First-principles data

HSE06 ΔSCF on r2SCAN+rVV10 geometries run on clean rutile TiO₂(110) surface, surface Ti atom (bonded to H and 5 O; 1.0 Å below the adsorbate-free surface's top heavy atom) beside the adsorbed product of the step H2 → H* + H* (H2 dissociates at a bond to H), areal coverage of 0.87 per square nanometer (remark: its calibration, in a metal, may not carry over; the product may have lower forms; less sure, as electrons probably drifted into a level that the hole pulls down; less sure for a transition metal in a compound) finished: Ti 2p3/2 core ionization energy (relative to the vacuum level of the surface with no adsorbate, calibrated using one experimental peak) = 463.62 eV